First-principles data

The reaction AlMe3 → AlMe2* + Me* (AlMe3 = trimethylaluminium) on clean Mo(110) surface (surface cell area 1.12 nm²) was studied in r2SCAN+rVV10, where its dTS(Al–C) of the bond cleaved in the reaction equals 2.12 Å and its TS imaginary frequency (lower bound) equals 86 cm⁻¹.
Within PBEsol ΔSCF on r2SCAN+rVV10 geometries, a Mo atom (in C5MoO5; bonded to 5 C, and to 2 Si and Co of the surface) of reacted Mo(CO)6 (split into C5MoO5 (on Co and Si) and CO (on Co)) on (111)-oriented CoSi2 with a bare surface ending in the atomic planes Si, Co, Si (surface concentration Γ = 0.91 nm⁻²) (remark: not checked against measurements; other products may be lower; less sure for a transition metal in a compound) is found to have a Mo 3d5/2 core-level shift vs. Mo bonded to 6 C in gaseous molybdenum hexacarbonyl (adsorbate-free surface work function added) of -1.55 eV.
Within HISS, a Si dangling bond (backed by two Ge and one O) near the interface of HfO2/SiO2 on Si0.75Ge0.25(001) strained to Si (0.4 Å into the Si0.75Ge0.25 from interface 4, the lower (001) face of Si0.75Ge0.25 against SiO2, total charge -1, reaction: Si-H → bare Si + H in a nearby bond) (remark: one path at one site in one model; the bonds that change differ from those named; the same calculation in HSE06 missed its lab check) is found to have an activation energy for the reverse reaction, Ea,r of 0.84 eV.
Nitrogen atoms inserted at random interstitial positions in RhAl (rhodium aluminide) (Pm-3m) (N_defects/N_sites = 2.8/100) was studied in LDA on PBEsol geometries, where its DOS at EF equals 0.31 states/(eV atom).
the elementary step cyclo[C(CH3)(SiH2)CHCHCHCH]* → cyclo[C(CH3)(SiH)CHCHCHCH]* + H* over Si-terminated PtSi(011) (lattice parameters b < a < c) was studied in rev-vdW-DF2 (remark: not checked against measurements), where its reaction energy at infinite separation of the adsorbed species equals -0.19 eV.
A freestanding 0.5-nm-thick (010)-oriented thin film of NiSi (nickel monosilicide) (Pnma) (3 ML thick) was studied in PBEsol on rescaled r2SCAN geometries, where its DOS at EF equals 0.378 states/(eV atom).
Within PBEsol on r2SCAN geometries, Li interstitial in a-MgAl2O4 (defect charge +1, ensemble average over cells) (remark: not checked against measurements; a learned potential made the glass) is found to have an effective migration barrier over 10 Å, measured from the lowest site of 1.50 eV.
The reaction Ru(EtCp)(dmpd) → C14H19Ru* + H* (by C-H scission; Ru(EtCp)(dmpd) = (2,4-dimethylpentadienyl)(ethylcyclopentadienyl)ruthenium) at a full inhibitor layer of pyridine (bound by pyridine → pyridine*; 2.5 per nm²) on bare Ru(0001) (1.57 nm² cell, gas at 10 Pa) was studied in transition-state theory on optB88-vdW//r2SCAN+rVV10 (remark: not checked against measurements; with estimated vibrations), where its Ea(from adsorbed state, 250 °C) in the Arrhenius rate law equals 2.02 eV, its log10 k_fwd (k_fwd in s⁻¹, adsorbed reactant) at 250 °C equals -5.4, its decadic logarithm of the reverse reaction rate constant, k in s⁻¹, at 250 °C equals 8.1 and its log10 of the probability of reaction per gas-surface collision at 250 °C equals -15.9.
an isolated neutral S–Cr atom pair (lowest state found, referenced to the free atoms) was studied in scalar-relativistic Hartree-Fock (remark: not checked against measurements), where its V(r = 1.8 Å) equals 1.170 eV and its V(r = 2 Å) equals -0.539 eV.
The reaction [C4H9S]* + MoO2Cl2 → Cl* + [C4H9S]MoO2Cl at a full inhibitor layer of butanethiol (bound by BuSH + OH* → C4H9S* + H2O; 3.1 per nm²) on amorphous Ta2O5 with 4.7 OH/nm² (surface cell area 1.27 nm²) was studied in rev-vdW-DF2//r2SCAN+rVV10 (remark: not checked against measurements; one patch of a glass that a learned potential made; the slab has a lower form), where its energy of the adsorbed products relative to the separated reactants equals -1.03 eV and its reaction energy to the fully separated products, referenced to the separated reactants equals 0.01 eV.
Within PBE0-D3(BJ), the gas-phase reaction InMe2(SH) → InMe2 + SH (remark: not checked against measurements) is found to have a BDE_298 of 330.2 kJ/mol and a ΔS(298 K, 1 bar) for the reaction of 145 J/(mol K).
Within PBEsol ΔSCF on r2SCAN+rVV10 geometries, a C atom (bonded to 3 H and O; one of 4 alike) of intact adsorbed Hf(OMe)4 on (0001)-oriented 4H-SiC with a single OH attached to every outermost silicon atom (surface concentration Γ = 1.02 nm⁻²) (remark: not checked against measurements; an idealized termination) is found to have a C 1s binding energy shift relative to C bonded to 3 H and O in gas-phase Hf(OMe)4 of -1.40 eV.
Within r2SCAN meta-GGA, an extra B atom in amorphous Ta4N5 (relaxed from the largest voids, mean over sites) (remark: a learned potential made the glass) is found to have a B Bader charge in the transition state for the lowest-barrier migration hop of 0.65 e, a QTAIM atomic volume of B at the saddle point of the hop with the smallest migration barrier of 7.5 Å^3, a magnetic moment on B at the transition state for the lowest-energy-barrier hop of 0.0 μB and a shortest interatomic distance to B at the saddle point of the minimum-barrier jump of 1.58 Å.
the solid phase of Zr(NO3)4 (molecular solid, P21/c, 4 f.u. per primitive cell, assumed isostructural with the titanium analogue) was studied in rev-vdW-DF2 (remark: this method missed its lab check on differences between like compounds; this functional's sublimation energies depend on the pseudopotentials), where its E_sub (no ZPE or thermal corrections) equals 83.4 kJ/mol, its ΔH_subl at T = 298 K equals 78.0 kJ/mol, its energy required to separate the crystal into isolated molecules frozen at their crystal geometry equals 86.6 kJ/mol and its monomer relaxation energy E(optimized) − E(crystal geometry) equals -3.2 kJ/mol.
Within harmonic transition-state theory on optB88-vdW//rev-vdW-DF2, the reaction Al(CH3)Cl* → AlCl* + CH3* on Al/Co-terminated CoAl(110) (remark: the same calculation in rev-vdW-DF2 missed its lab check on barriers) is found to have a log10(kf/s⁻¹) at 200 °C of 7.7, a log10(kf/s⁻¹) at 300 °C of 8.4, a log10(kf/s⁻¹) at 400 °C of 8.8 and a lg(k_rev/s⁻¹) at 300 °C, site-normalised, unit coverages of 7.7.
Within RPBE//rev-vdW-DF2, the surface reaction BHCl_ads → BCl_ads + H_ads on single-crystal Rh(111) (remark: not checked against measurements) is found to have a reaction energy at infinite separation of the adsorbed species of -1.02 eV.